Calculated properties

crystal & space group & theory & mean distance from As to its 3 nearest neighbours [Å] \\
\hline
monoclinic ScAs$_{3}$Se$_{4}$Te$_{2}$ & Cm & r2SCAN+D3(BJ) & 2.603 \\